Compound  Case  Method  Remark  Lowest unoccupied energy level of the slab relative to vacuum after the reaction step and removal of any gaseous product [eV]
H-covered Si(111) with one adatom bound to each topmost Si  etch step (*Si)GeCl3 + H2O(g) → *SiH + GeCl3(OH)(g) (H2O breaking the last Ge-Si back bond), cell area 1.15 nm²  r²SCAN+rVV10  its k-points omit Γ, so the gap may be too wide  -3.62